{"compound": "Al3Pt4Ca2Si", "space_group": "P-4m2, No. 115", "system": "substitutional tin on the aluminum site (Sn_Al) (5-fold site), 1 out of 12", "method": "PBEsol", "density of states within about 0.4 eV of the Fermi level [states/eV per atom]": 0.465}
{"compound": "In2Ti4Hf2C", "space_group": "I4/mmm, No. 139", "method": "r2SCAN", "density of states within about 0.4 eV of the Fermi level [states/eV per atom]": 0.910}
{"compound": "Ca2RhPdN", "space_group": "P4/mmm", "method": "vdW-DF3-opt2", "density of states within about 0.4 eV of the Fermi level [states/eV per atom]": 0.446}
{"compound": "Co2B", "space_group": "I4/mcm", "system": "V substituting for Co, 25% V", "method": "PBEsol+SOC", "density of states within about 0.4 eV of the Fermi level [states/eV per atom]": 0.962, "net spin moment of the cell [μB]": 2.576, "largest spin moment on one atom [μB]": 0.914, "largest orbital moment on one atom, in size [μB]": 0.029}
{"compound": "ordered PtSe1.8Te0.2", "space_group": "P1, No. 1", "system": "substitutional bismuth on the platinum site (Bi_Pt) (site 5 of 5), 1 out of 10", "method": "HSE06", "density of states within about 0.4 eV of the Fermi level [states/eV per atom]": 0.141}
{"compound": "Mo4AlGeC2", "space_group": "P-6m2", "method": "mTASK", "density of states within about 0.4 eV of the Fermi level [states/eV per atom]": 0.518}
{"compound": "AgPt5", "space_group": "P4/mmm, No. 123", "system": "neutral platinum vacancy defect (v_Pt) (site 1 of 3), supercell of 24 atoms", "method": "PBEsol", "density of states within about 0.4 eV of the Fermi level [states/eV per atom]": 1.087}
{"compound": "Al3W", "space_group": "C2/m, No. 12", "method": "r2SCAN", "density of states within about 0.4 eV of the Fermi level [states/eV per atom]": 0.152}
{"compound": "Nb3B2", "space_group": "P4/mbm, No. 127", "system": "substitutional scandium on the niobium site (Sc_Nb) (6-fold site), 1 out of 18", "method": "r2SCAN", "density of states within about 0.4 eV of the Fermi level [states/eV per atom]": 0.351}
{"compound": "PtSbAs", "space_group": "P21/c, No. 14", "method": "r2SCAN", "density of states within about 0.4 eV of the Fermi level [states/eV per atom]": 0.177}
{"compound": "V2P", "space_group": "Pnma", "system": "Mo substituting for V (13-fold site), 1 in 16", "method": "r²SCAN+SOC", "density of states within about 0.4 eV of the Fermi level [states/eV per atom]": 0.766}
{"compound": "1T-titanium ditelluride", "method": "HSE06", "density of states within about 0.4 eV of the Fermi level [states/eV per atom]": 0.292}
{"compound": "V4NbTi", "space_group": "F-43m, No. 216", "system": "neutral vanadium-on-niobium antisite, supercell of 24 atoms", "method": "r2SCAN", "density of states within about 0.4 eV of the Fermi level [states/eV per atom]": 1.701}
{"compound": "InCuNi4", "space_group": "F-43m, No. 216", "method": "HSE06", "remark": "not the ground state; doubtful", "density of states within about 0.4 eV of the Fermi level [states/eV per atom]": 0.615}
{"compound": "CuAl3", "space_group": "I4/mmm", "system": "Ga substituting for Al (site 1 of 2), 1 in 24", "method": "PBEsol", "density of states within about 0.4 eV of the Fermi level [states/eV per atom]": 0.366}
{"compound": "MoTaN", "space_group": "P4/nmm, No. 129", "system": "substitutional lead on the tantalum site (Pb_Ta), 1 out of 8", "method": "r²SCAN-L", "density of states within about 0.4 eV of the Fermi level [states/eV per atom]": 0.329}
{"compound": "La3AgAl3Ge2", "space_group": "P31m", "method": "r2SCAN", "density of states within about 0.4 eV of the Fermi level [states/eV per atom]": 0.429}
{"compound": "W2B", "space_group": "I4/mcm", "method": "WC", "density of states within about 0.4 eV of the Fermi level [states/eV per atom]": 0.542}
{"compound": "Sc4O", "space_group": "Pm-3m, No. 221", "method": "HSE06", "density of states within about 0.4 eV of the Fermi level [states/eV per atom]": 1.164}
{"compound": "NbPtS2Se2", "space_group": "Cm", "method": "r²SCAN+D3(BJ)", "density of states within about 0.4 eV of the Fermi level [states/eV per atom]": 0.477}
{"compound": "AuPdO2", "space_group": "P63/mmc, No. 194", "system": "substitutional indium on the gold site (In_Au), 1 out of 8", "method": "r²SCAN+SOC", "density of states within about 0.4 eV of the Fermi level [states/eV per atom]": 0.561}
{"compound": "Sn3InTe4", "space_group": "P4/mmm, No. 123", "method": "HSE06", "density of states within about 0.4 eV of the Fermi level [states/eV per atom]": 0.211}
{"compound": "T′-lanthanum cuprate", "system": "substitutional bromine on the oxygen site (Br_O) (4-fold site), 5% Br doping", "method": "r2SCAN", "density of states within about 0.4 eV of the Fermi level [states/eV per atom]": 0.107}
{"compound": "RuZr5", "space_group": "P4/mmm, No. 123", "system": "neutral zirconium vacancy defect (v_Zr) (site 1 of 3), supercell of 24 atoms", "method": "PBEsol", "remark": "doubtful: the average over energy may be far from the value at the Fermi level itself, and can even change the other way", "density of states within about 0.4 eV of the Fermi level [states/eV per atom]": 1.122}